Pb₁₆FeZr₁₅O₄₈ (space group P1); r²SCAN; formation energy: -2.6 eV atom⁻¹
Sn₁₅GeS₃₂ (space group R3̄m); r2SCANh; formation energy: -0.5 eV atom⁻¹
YSc2N3 (space group P-3m1); r2SCANh; formation energy: -2.1 eV atom⁻¹
SrLaNiRuO₆ (space group Pc); r²SCAN; formation energy: -2.3 eV atom⁻¹
Hf₃Nb₂Ge₃ (space group P6₃/mcm); r²SCAN; formation energy: -0.7 eV atom⁻¹
Mg₂PN₃ (space group Cmc2₁); r²SCAN; formation energy: -1.1 eV atom⁻¹
Rb₃KNb₄(PO₄)₈ (space group P1̄); HSE; formation energy: -2.5 eV atom⁻¹
hexagonal lithium cadmium borate; r²SCAN; formation energy: -2.1 eV atom⁻¹